formula; space group; theory; result
K4InGa3S8; P1; r2SCAN meta-GGA; "density ρ 2.900 g cm⁻³; average nearest-neighbor distance 2.496 angstrom; length of lattice vector a 6.409 angstrom; cell parameter along the b axis 6.432 angstrom; unit-cell parameter c 10.24 angstrom; mean interatomic distance between indium and its 4 nearest neighbouring atoms 2.469 angstrom"
Cu4CrFeSn2S8; I-4m2; r2SCAN meta-GGA; "density ρ 4.458 g cm⁻³; average nearest-neighbor distance 2.323 angstrom; length of lattice vector a 7.767 angstrom; unit-cell parameter c 10.57 angstrom; mean interatomic distance between iron and its 4 nearest neighbouring atoms 2.327 angstrom; mean interatomic distance between chromium and its 4 nearest neighbouring atoms 2.371 angstrom"
AgAu3GeSb3; Pm-3m; r2SCAN meta-GGA; "density ρ 10.51 g cm⁻³; average nearest-neighbor distance 2.821 angstrom; length of lattice vector a 5.642 angstrom; mean interatomic distance between gold and its 6 nearest neighbouring atoms 2.821 angstrom; mean interatomic distance between silver and its 6 nearest neighbouring atoms 2.821 angstrom"
K2CdGeSe2S2; C2; HSE06 hybrid DFT; "density ρ 3.748 g cm⁻³; average nearest-neighbor distance 2.576 angstrom; length of lattice vector a 10.38 angstrom; cell parameter along the b axis 8.004 angstrom; unit-cell parameter c 6.745 angstrom; β (conventional cell) 129.9 degrees"
SnGe3S4Se4; P222; r²SCAN+D3(BJ); "density ρ 3.799 g cm⁻³; average nearest-neighbor distance 2.319 angstrom; length of lattice vector a 6.011 angstrom; cell parameter along the b axis 6.080 angstrom; unit-cell parameter c 9.336 angstrom; mean interatomic distance between tin and its 4 nearest neighbouring atoms 2.520 angstrom"
Ag12InSn2; I4/m; r2SCAN meta-GGA; "density ρ 9.911 g cm⁻³; average nearest-neighbor distance 2.928 angstrom; length of lattice vector a 6.630 angstrom; unit-cell parameter c 12.55 angstrom; mean interatomic distance between indium and its 12 nearest neighbouring atoms 2.962 angstrom; mean interatomic distance between tin and its 12 nearest neighbouring atoms 2.973 angstrom"
Rb2SrZn2Se4; C2/m; r2SCAN meta-GGA; "density ρ 4.370 g cm⁻³; average nearest-neighbor distance 2.744 angstrom; length of lattice vector a 16.35 angstrom; cell parameter along the b axis 4.235 angstrom; unit-cell parameter c 8.281 angstrom; β (conventional cell) 110.8 degrees"
ZrTiPd6; P6_3/mmc; r2SCAN meta-GGA; "density ρ 10.49 g cm⁻³; average nearest-neighbor distance 2.790 angstrom; length of lattice vector a 5.581 angstrom; unit-cell parameter c 9.124 angstrom; mean interatomic distance between titanium and its 12 nearest neighbouring atoms 2.791 angstrom; mean interatomic distance between zirconium and its 12 nearest neighbouring atoms 2.792 angstrom"
BaSr2Pd2Cd2; C2/c; r2SCAN meta-GGA; "density ρ 5.889 g cm⁻³; average nearest-neighbor distance 3.004 angstrom; length of lattice vector a 6.382 angstrom; cell parameter along the b axis 20.84 angstrom; unit-cell parameter c 6.362 angstrom; β (conventional cell) 90.87 degrees"
Ba6Se4S; C2/m; r2SCAN meta-GGA; "density ρ 4.512 g cm⁻³; average nearest-neighbor distance 3.261 angstrom; length of lattice vector a 8.099 angstrom; cell parameter along the b axis 13.97 angstrom; unit-cell parameter c 8.098 angstrom; β (conventional cell) 109.7 degrees"
CdHgO2; Pmmn; r²SCAN+D3(BJ); "density ρ 10.45 g cm⁻³; average nearest-neighbor distance 2.351 angstrom; length of lattice vector a 3.395 angstrom; cell parameter along the b axis 4.725 angstrom; unit-cell parameter c 6.834 angstrom; mean interatomic distance between mercury and its 2 nearest neighbouring atoms 2.363 angstrom"
In4SiGeS2Te4; Amm2; DFT (PBEsol); "density ρ 6.120 g cm⁻³; average nearest-neighbor distance 2.752 angstrom; length of lattice vector a 5.911 angstrom; cell parameter along the b axis 5.906 angstrom; unit-cell parameter c 17.63 angstrom; mean nearest-neighbor distance dNN(Ge) 2.517 angstrom"
Mn6Fe4CoGe; Amm2; DFT (PBEsol); "density ρ 8.613 g cm⁻³; average nearest-neighbor distance 2.400 angstrom; length of lattice vector a 5.703 angstrom; cell parameter along the b axis 3.924 angstrom; unit-cell parameter c 11.80 angstrom; mean interatomic distance between cobalt and its 8 nearest neighbouring atoms 2.404 angstrom"
Y4BiTe2S; Imma; r2SCAN meta-GGA; "density ρ 6.299 g cm⁻³; average nearest-neighbor distance 3.033 angstrom; length of lattice vector a 8.601 angstrom; cell parameter along the b axis 12.16 angstrom; unit-cell parameter c 8.591 angstrom; mean interatomic distance between tellurium and its 6 nearest neighbouring atoms 3.034 angstrom"
Cd2SnGeAs4; C2; r2SCAN meta-GGA; "density ρ 5.534 g cm⁻³; average nearest-neighbor distance 2.522 angstrom; mean interatomic distance between tin and its 4 nearest neighbouring atoms 2.623 angstrom; mean interatomic distance between germanium and its 4 nearest neighbouring atoms 2.449 angstrom"
Ir4Sb3AsS4; R3; HSE06 hybrid DFT; "density ρ 10.40 g cm⁻³; average nearest-neighbor distance 2.422 angstrom; length of lattice vector a 8.412 angstrom; unit-cell parameter c 10.45 angstrom; mean interatomic distance between antimony and its 4 nearest neighbouring atoms 2.541 angstrom; mean interatomic distance between arsenic and its 4 nearest neighbouring atoms 2.459 angstrom"
LaBiO2IBr; Imm2; HSE06+D3; "density ρ 6.631 g cm⁻³; average nearest-neighbor distance 2.668 angstrom; length of lattice vector a 5.669 angstrom; cell parameter along the b axis 5.677 angstrom; unit-cell parameter c 18.26 angstrom; mean interatomic distance between iodine and its 17 nearest neighbouring atoms 3.855 angstrom"
LaY5Ir2O14; C2/m; r2SCAN meta-GGA; "density ρ 6.910 g cm⁻³; average nearest-neighbor distance 2.085 angstrom; length of lattice vector a 7.361 angstrom; cell parameter along the b axis 10.50 angstrom; unit-cell parameter c 7.409 angstrom; β (conventional cell) 90.16 degrees"
BaIrPtS5O; P1; r2SCAN meta-GGA; "density ρ 5.741 g cm⁻³; average nearest-neighbor distance 2.241 angstrom; length of lattice vector a 5.735 angstrom; cell parameter along the b axis 5.742 angstrom; unit-cell parameter c 6.737 angstrom; mean interatomic distance between oxygen and its 2 nearest neighbouring atoms 2.030 angstrom"
Cs3RbSc4S8; R3m; HSE06 hybrid DFT; "density ρ 3.737 g cm⁻³; average nearest-neighbor distance 2.803 angstrom; length of lattice vector a 7.725 angstrom; unit-cell parameter c 23.74 angstrom; mean interatomic distance between cesium and its 13 nearest neighbouring atoms 3.664 angstrom; mean interatomic distance between rubidium and its 13 nearest neighbouring atoms 3.655 angstrom"
AgPd7Al; Imm2; r2SCAN meta-GGA; "density ρ 10.81 g cm⁻³; average nearest-neighbor distance 2.712 angstrom; length of lattice vector a 3.871 angstrom; cell parameter along the b axis 8.343 angstrom; unit-cell parameter c 8.372 angstrom; mean interatomic distance between palladium and its 12 nearest neighbouring atoms 2.771 angstrom"
Ni6Fe4CoPt; P1; r2SCAN meta-GGA; "density ρ 9.984 g cm⁻³; average nearest-neighbor distance 2.454 angstrom; length of lattice vector a 4.442 angstrom; cell parameter along the b axis 5.561 angstrom; unit-cell parameter c 6.190 angstrom; mean interatomic distance between cobalt and its 12 nearest neighbouring atoms 2.514 angstrom"
Sc8AsPBi6; Immm; r2SCAN meta-GGA; "density ρ 7.081 g cm⁻³; average nearest-neighbor distance 2.857 angstrom; length of lattice vector a 8.241 angstrom; cell parameter along the b axis 8.343 angstrom; unit-cell parameter c 11.73 angstrom; mean interatomic distance between arsenic and its 6 nearest neighbouring atoms 2.820 angstrom"
La4AuZn2Al; C2/m; r2SCAN meta-GGA; "density ρ 7.020 g cm⁻³; average nearest-neighbor distance 3.208 angstrom; length of lattice vector a 9.226 angstrom; cell parameter along the b axis 16.07 angstrom; unit-cell parameter c 9.217 angstrom; β (conventional cell) 109.0 degrees"
Mg3Zn2CdSe3Te3; Cm; DFT (PBEsol); "density ρ 4.594 g cm⁻³; average nearest-neighbor distance 2.553 angstrom; length of lattice vector a 7.469 angstrom; cell parameter along the b axis 12.94 angstrom; unit-cell parameter c 7.424 angstrom; β (conventional cell) 109.5 degrees"
YAgTiS4; Imma; HSE06 hybrid DFT; "density ρ 4.008 g cm⁻³; average nearest-neighbor distance 2.486 angstrom; length of lattice vector a 7.300 angstrom; cell parameter along the b axis 7.835 angstrom; unit-cell parameter c 10.80 angstrom; mean interatomic distance between titanium and its 6 nearest neighbouring atoms 2.452 angstrom"
TiInNi2O6; R3; r2SCAN meta-GGA; "density ρ 6.032 g cm⁻³; average nearest-neighbor distance 1.959 angstrom; length of lattice vector a 5.096 angstrom; unit-cell parameter c 13.81 angstrom; mean interatomic distance between indium and its 6 nearest neighbouring atoms 2.178 angstrom; mean interatomic distance between titanium and its 6 nearest neighbouring atoms 1.985 angstrom"
ZnHgIn8Sb8Se2; Cm; DFT (PBEsol); "density ρ 5.824 g cm⁻³; average nearest-neighbor distance 2.732 angstrom; length of lattice vector a 36.81 angstrom; cell parameter along the b axis 4.590 angstrom; unit-cell parameter c 7.842 angstrom; β (conventional cell) 94.45 degrees"
Zn2SnSe2S2; P2; HSE06 hybrid DFT; "density ρ 4.623 g cm⁻³; average nearest-neighbor distance 2.403 angstrom; length of lattice vector a 5.442 angstrom; cell parameter along the b axis 5.564 angstrom; unit-cell parameter c 5.596 angstrom; β (conventional cell) 91.39 degrees"
AgAl4InSe8; P-42m; r2SCAN meta-GGA; "density ρ 4.447 g cm⁻³; average nearest-neighbor distance 2.432 angstrom; length of lattice vector a 5.490 angstrom; unit-cell parameter c 11.93 angstrom; mean interatomic distance between indium and its 4 nearest neighbouring atoms 2.602 angstrom; mean interatomic distance between aluminum and its 4 nearest neighbouring atoms 2.416 angstrom"
ScTaN2O; Ima2; DFT (PBEsol); "density ρ 7.799 g cm⁻³; average nearest-neighbor distance 2.048 angstrom; length of lattice vector a 7.707 angstrom; cell parameter along the b axis 5.360 angstrom; unit-cell parameter c 5.564 angstrom; mean interatomic distance between scandium and its 5 nearest neighbouring atoms 2.184 angstrom"
PbSi7C2; Cm; r2SCAN meta-GGA; "density ρ 4.084 g cm⁻³; average nearest-neighbor distance 2.123 angstrom; mean interatomic distance between lead and its 4 nearest neighbouring atoms 2.424 angstrom"